Calculated properties

r2SCAN+rVV10 on r2SCAN geometries gives brittle cleavage along a (100) sheet of F solutes occupying N lattice sites in titanium nitride (TiN) (Fm-3m, #225) (F at 2.79 atoms per nm² = 1 per 4 primitive cells of the plane, no net charge, fracture between atomic planes spaced 2.12 Å, Ti+N-terminated on both sides) (remark: not checked against measurements) a segregation energy per F atom from the bulk to the relaxed fracture surface (negative for an embrittler) of -0.84 eV, a relative change in relaxed cleavage energy compared with the pristine crystal of -10.5 % and a relaxed W_sep (total for the two surfaces) of 3.20 J m-2.